Simulation summary

Zn2SnSiO6 (space group R3, rhombohedral) | SevenNet-l3i5 (machine-learned potential) | shear modulus (Hill average) 93.33 GPa | Young's modulus (Hill average) 241.8 GPa | highest zone-centre vibration of the computed cell 715.0 cm⁻¹ | energy of mixing from ZnSnO3 and ZnSiO3 in the R3c structure 5.829 meV/atom | Poisson's ratio (Hill average) 0.295 | longitudinal speed of sound in a polycrystal 7.271 km/s
BaSrZrTiO6 (space group Pmm2) | SevenNet-0 (machine-learned potential) | shear modulus (Hill average) 70.61 GPa | Young's modulus (Hill average) 178.3 GPa | highest zone-centre vibration of the computed cell 754.6 cm⁻¹ | Poisson's ratio (Hill average) 0.263 | longitudinal speed of sound in a polycrystal 6.369 km/s | transverse speed of sound in a polycrystal 3.613 km/s